MnCrSe4 (P2/m) by r2SCAN+rVV10 => exfoliation energy 25.2 meV/Å², exfoliation energy 91 meV/atom, layer states at Fermi level 0.30 per eV per atom, layer work function 5.86 eV, layer net moment 5.37 μB per formula unit
BaCa2Ir (Cmcm) by r2SCAN+rVV10 => exfoliation energy 47.0 meV/Å², exfoliation energy 233 meV/atom, layer states at Fermi level 0.37 per eV per atom, layer work function 2.73 eV, layer thickness between outermost nuclei 4.85 Å
BaSr2Pd2 (Cmc21) by r2SCAN+rVV10 => exfoliation energy 50.9 meV/Å², exfoliation energy 146 meV/atom, layer states at Fermi level 0.34 per eV per atom, layer work function 2.88 eV, layer net moment 0.15 μB per formula unit
MnTa2F12 (P-1) by r2SCAN+U+rVV10 => exfoliation energy 17.3 meV/Å², exfoliation energy 28 meV/atom, layer ionisation energy 8.24 eV